Calculated properties

At the DFT-r2SCAN level, PtTl2 (I4/mcm) shows a DOS at the Fermi level of 0.36 per eV per atom.
At the r2SCAN+U level, Cu2OF2 (Fddd, orthorhombic) shows an antiferromagnetic ordering temperature of 43 K, a MFA critical temperature T_c of 77 K, a Weiss temperature of -25 K, a magnon bandwidth of 51 meV and a speed of the fastest magnons of 20 km/s.